Calculated properties

[r2SCAN] trigonal CaAgCoF6 (P-31c, no. 163): highest spin moment of any atom = 3.150 Bohr magnetons